First-principles data

Formula & Symmetry & Method & Remark & Result \\
\hline
Zn$_{2}$GaF$_{8}$ & P$\bar{1}$ & r2SCAN+rVV10 & - & average Bader charge of Zn 1.65 e; average Bader charge of Ga 2.21 e; average Bader charge of F -0.69 e \\
Ca$_{3}$Ag$_{4}$Ga$_{4}$ & Immm & r²SCAN & - & Drude plasma frequency 5.14 eV; square root of the mean-square Fermi velocity 7.00 ×10⁵ m/s; interconnect figure of merit ρλ 13.7 ×10⁻¹⁶ Ω m²; minimum plasma frequency 4.51 eV; largest principal value of ω$_{p}$ 5.72 eV; ρ$_{0λ}$ along the best axis 11.7 ×10⁻¹⁶ Ω m² \\
Ca$_{5}$Au$_{2}$Sb & I4/mcm & r²SCAN & - & μ$_{0M}$ 0.020 T; spin polarisation P(E$_{F}$) 18 % \\
La$_{4}$IrPtAu$_{2}$ & P2/m & r²SCAN & - & Drude plasma frequency 3.76 eV; square root of the mean-square Fermi velocity 5.29 ×10⁵ m/s; interconnect figure of merit ρλ 19.7 ×10⁻¹⁶ Ω m²; minimum plasma frequency 3.49 eV; largest principal value of ω$_{p}$ 4.11 eV; ρ$_{0λ}$ along the best axis 16.7 ×10⁻¹⁶ Ω m² \\
Ca$_{2}$YIn$_{3}$ & P4/mmm & r²SCAN & - & reflectivity at 450 nm 63 %; reflectivity at 550 nm 63 %; reflectivity at 633 nm 58 %; reflectivity at 650 nm 58 % \\
LaYMn$_{4}$Si$_{4}$ & P4/mmm & r²SCAN & metallic, and in good metals electrons carry most of the heat & Pugh's ductility index (B/G) 1.29; speed of sound (longitudinal) 5.85 km s⁻¹; transverse sound velocity 3.61 km s⁻¹; average sound velocity 3.98 km s⁻¹; Debye temperature 455 K; κ$_{ph}$,min 1.1 W/(m K) \\
calcium metasilicate & P2$_{1}$/m & r2SCAN + SOC & - & bandgap (r2SCAN, SOC included) 5.17 eV \\
Li$_{3}$NiCoMnO$_{6}$ & C2 & r2SCAN+U shifted to the HSE06 gap & - & refractive index in the long-wavelength limit 2.21; optical permittivity ε$_{opt}$ 4.91; refractive index n (λ = 589 nm) 2.32; long-wavelength Δn 0.187; Δn at 589 nm 0.222; Abbe number 15 \\